CaAl12Si4O27 [P-3] by r²SCAN shifted to the HSE06 gap → photon energy hν at the 1 per micron onset of direct absorption 7.73 eV, computed absorption onset relative to the band gap 0.22 eV, photon energy hν at the 10 per micron onset of direct absorption 8.75 eV, direct absorption coefficient at 589 nm 0.00 per μm, ideal solar cell efficiency η (thickness L = 0.5 μm, direct absorption) 0.0 %
Ba2CdNpO6 [P2_1/c, No. 14] by r²SCAN shifted to the HSE06 gap → photon energy hν at the 1 per micron onset of direct absorption 4.21 eV, computed absorption onset relative to the band gap 0.53 eV, photon energy hν at the 10 per micron onset of direct absorption 4.72 eV, direct absorption coefficient at 589 nm 0.00 per μm, ideal solar cell efficiency η (thickness L = 0.5 μm, direct absorption) 0.0 %
BaFeBr4 [I4_122, No. 98] by r²SCAN+U+rVV10 shifted to the HSE06 gap → photon energy hν at the 1 per micron onset of direct absorption 3.88 eV, computed absorption onset relative to the band gap 0.34 eV, photon energy hν at the 10 per micron onset of direct absorption 4.81 eV, direct absorption coefficient at 589 nm 0.00 per μm, ideal solar cell efficiency η (thickness L = 0.5 μm, direct absorption) 0.2 %
Na3InS3 [C2/c, No. 15] by r²SCAN+rVV10 shifted to the HSE06 gap → photon energy hν at the 1 per micron onset of direct absorption 3.42 eV, computed absorption onset relative to the band gap 0.05 eV, photon energy hν at the 10 per micron onset of direct absorption 4.12 eV, direct absorption coefficient at 589 nm 0.00 per μm, ideal solar cell efficiency η (thickness L = 0.5 μm, direct absorption) 1.6 %